Simulation summary

Compound  Space group  Case  Functional  Remark  Result  observed
ordered Cd<sub>0.5</sub>Hg<sub>0.5</sub>Se  P4/mmm, No. 123  on the lattice of CdHgS2  HSE03  -  calculated E<sub>g</sub> 0.00 eV  -
YSiO  R-3m, No. 166  -  mBJ  -  m<sub>e</sub>* 1.11 m₀  -
RbInI<sub>4</sub>O<sub>12</sub>  C2, No. 5  -  LDA  -  calculated minimum direct band gap 3.061 eV  -
Au2AlAsSe4  I-4  -  mBJ  doubtful  harmonic mean of the directional hole effective masses 0.562 m₀  -
ordered Ge<sub>0.5</sub>Si<sub>3.5</sub>C  Imm2, No. 44  -  HSE12s  -  electronic density of states near the Fermi level (within about 0.2 eV) 0.043 states/eV per atom  -
Sc<sub>2</sub>Si<sub>2</sub>O<sub>7</sub>  P2<sub>1</sub>/c, No. 14  -  DD-r²SCANH  -  calculated E<sub>g</sub> 8.08 eV  -
Co<sub>7</sub>Ni<sub>3</sub>  C2/m, No. 12  -  HSE06  -  magnetic moment 1.56 μB/atom  -
ordered ZnTe<sub>0.5</sub>Se<sub>0.5</sub>  P-4m2, No. 115  -  DD-RSH-CAM  -  calculated minimum direct band gap 2.377 eV  ZnTe0.5Se0.5 (alloy, F-43m): band gap 2.12 eV
CoSc<sub>2</sub>O  R-3m, No. 166  -2% uniaxial strain along [0001]  HSEsol  -  calculated E<sub>g</sub> 0.00 eV  -
W<sub>2</sub>RuAg  Pmm2, No. 25  at 4 GPa  r2SCAN  -  lattice constant a 2.783 Å; length of lattice vector b 4.471 Å; c-axis lattice parameter 4.868 Å; mass density 15.80 g/cm^3; average distance from each atom to its closest neighbor 2.750 Å; mean Ru-site bond distance (CN = 12) 2.776 Å  -
Ca5Ga4Pb  P4/mmm  -  r²SCAN+rVV10  -  mean atomic volume 25.0 A^3/atom  -
Cd4SnSe5  R-3m  -  PBEsol  -  mean atomic volume 23.1 A^3/atom  -
In<sub>2</sub>Ga<sub>4</sub>AlSb<sub>7</sub>  R3m, No. 160  +4.5% biaxial strain in the (11-20) plane  r2SCAN  -  lattice constant a 4.558 Å; c-axis lattice parameter 79.42 Å; mass density 5.010 g/cm^3; average distance from each atom to its closest neighbor 2.739 Å; d<sub>min</sub>(In–first shell) 2.816 Å; distance from In to its farthest first-shell neighbor 2.934 Å  -
RuCo<sub>4</sub>Ni  P3m1, No. 156  -  MACE-MPA-0 (machine-learned potential)  -  c<sub>44</sub> 82.69 GPa; Voigt-Reuss-Hill Poisson ratio ν<sub>VRH</sub> 0.288; aggregate compressional wave velocity V<sub>P</sub> 5.981 km/s; polycrystalline transverse sound velocity 3.264 km/s; Debye characteristic temperature from elastic data 480.1 K  -
Ti<sub>3</sub>SeTe<sub>5</sub>  P3m1, No. 156  +3% shear strain between [1-100] and [11-20]  rev-vdW-DF2  -  electronic density of states near the Fermi level (within about 0.2 eV) 0.494 states/eV per atom; E<sub>strained</sub> − E<sub>unstrained</sub> 2.590 meV/atom; σ<sub>shear</sub> 1.038 GPa  -
Mo<sub>2</sub>WAl  P4/mmm, No. 123  -  optPBE-vdW  -  mean atomic volume 15.8 A^3/atom  -
Pd3AuSn2Sb6  R-3  -  r2SCAN  -  mean atomic volume 23.7 A^3/atom  -
SnSe<sub>2</sub>  Pa-3, No. 205  -  r²SCAN+rVV10  doubtful: it includes the strain energy of another functional's geometry  ΔE relative to P21/c 150.1 meV/atom  -
RbCo<sub>3</sub>O<sub>6</sub>  C2/m, No. 12  -1% biaxial strain in the (010) plane  BEEF-vdW  -  electronic density of states near the Fermi level (within about 0.2 eV) 0.661 states/eV per atom; spin polarization around the Fermi energy -92.46 %; largest atomic spin magnetic moment 0.530 μB  -
Sr<sub>2</sub>CaCoS<sub>6</sub>  P2<sub>1</sub>/c, No. 14  spins ferromagnetic  r2SCAN  -  mean atomic volume 22.1 A^3/atom  -
Cs<sub>2</sub>RbKCd<sub>4</sub>P<sub>4</sub>  C2/m, No. 12  -  PET-OMat-S (machine-learned potential)  -  mean atomic volume 31.9 A^3/atom  -
TiNbMoAl2  P-1  +2% uniaxial strain along [001]  PBEsol  -  electronic density of states near the Fermi level (within about 0.2 eV) 0.773 states/eV per atom; E<sub>strained</sub> − E<sub>unstrained</sub> 2.573 meV/atom; uniaxial stress (+ tensile, − compressive) 2.667 GPa  -
Ba<sub>2</sub>SrCaTe<sub>4</sub>  P2/m, No. 10  -  LDA  doubtful  m<sub>e</sub>* 0.30 m₀  -
WCs$_2$Br$_4$I$_2$  I4/mmm, no. 139  -  SevenNet-l3i5 (machine-learned potential)  -  lowest optical-branch frequency at the BZ center (negative for an imaginary mode) 21.27 cm-1  -
ordered Hf<sub>0.25</sub>Ti<sub>0.75</sub>S<sub>2</sub>  R-3m, No. 166  -  vdW-DF3-opt1  doubtful: it includes the strain energy of another functional's geometry  formation energy from the elements -1.54 eV/atom  -
B<sub>6</sub>PAs<sub>3</sub>Sb<sub>2</sub>  P3m1, No. 156  -  GAM  -  c<sub>13</sub> 29.73 GPa; c<sub>33</sub> 321.3 GPa; c<sub>44</sub> 110.5 GPa; Voigt-Reuss-Hill Poisson ratio ν<sub>VRH</sub> 0.131; Vickers hardness (empirical model) 18.28 GPa; aggregate compressional wave velocity V<sub>P</sub> 7.334 km/s  -
MgCdCu<sub>3</sub>Ga  P6<sub>3</sub>mc, No. 186  -  PET-OMAD-S (machine-learned potential)  -  Hill shear modulus 49.87 GPa; VRH Young's modulus 127.9 GPa; c<sub>11</sub> 166.3 GPa; c<sub>12</sub> 60.85 GPa; c<sub>13</sub> 60.83 GPa; c<sub>33</sub> 184.6 GPa  -
ordered Hf<sub>0.5</sub>Zr<sub>0.5</sub>O<sub>2</sub>  Cmmm, No. 65  -  HSE06  -  mean atomic volume 12.6 A^3/atom  -
Pb2FeBiO6  Fm-3m  -  r2SCAN  -  mean atomic volume 13.5 A^3/atom  -
Pd<sub>5</sub>Ag  C2/m, No. 12  -  HSE06  -  formation energy from the elements -0.03 eV/atom  -
ordered Mg<sub>0.25</sub>Cd<sub>0.75</sub>S  R3m, No. 160  -  r2SCAN  -  mean atomic volume 24.7 A^3/atom  -
BaCeFe<sub>2</sub>O<sub>6</sub>  P4/mmm, No. 123  -  SevenNet-l3i5 (machine-learned potential)  -  Hill shear modulus 69.48 GPa; VRH Young's modulus 177.7 GPa; c<sub>11</sub> 213.0 GPa; c<sub>12</sub> 112.1 GPa; c<sub>13</sub> 83.94 GPa; c<sub>33</sub> 220.8 GPa  -